Q: What does LDA give for θ-Al2O3 [C2/m]?
A: The electron effective mass is 0.38 m_0.

Q: What does GFN1-xTB (tight binding) give for SiGe<sub>5</sub> [I-4m2, #119]?
A: The lowest Γ-point phonon frequency excluding acoustic modes (imaginary reported as negative) is 60.66 cm⁻¹.

Q: What does PBE give for Cd<sub>2</sub>SO<sub>4</sub> [P2/c, #13]?
A: The volumetric mass density is 4.272 g/cc, the mean nearest-neighbour (NN) spacing is 1.740 Å, the lattice parameter along the a axis is 6.247 Å, the cell parameter along the b axis is 4.630 Å, the cell parameter along the c axis is 8.645 Å and the angle between the a and c axes of the conventional cell is 93.81 deg.

Task: estimate the PBEsol result for TiW<sub>2</sub>NbO<sub>8</sub> [P2/m, #10] ((010)-plane biaxial strain: +3%).
Answer: volume per atom 11.5 Å3/atom